Calculations on the ($\mathrm{F_{O}}$–$\mathrm{F_{i}}$) defect complex in monoclinic zirconia (charge -1, spin 1/2, on the O site with 3 Zr at a mean 2.09 Å, about C1 symmetry, nucleus: Zr with 6 O at 2.03 to 2.30 Å and 1 F at 2.34 Å, 3.42 Å from the atom with the most spin) with DFT-HSE06 (remark: hardly checked against measurements for such a metal; much of the isotropic part may be the PAW potential's error; the isotropic part is numerically unsure by about 3 MHz; the orbital term is left out, and may be large; the isotropic part lacks core polarization) yield a smallest-magnitude principal value of the ⁹¹Zr hyperfine tensor of 4.79 MHz, an A(⁹¹Zr) principal value (middle in magnitude) of 6.65 MHz and a zirconium-91 principal hyperfine coupling (largest in magnitude) of 8.26 MHz.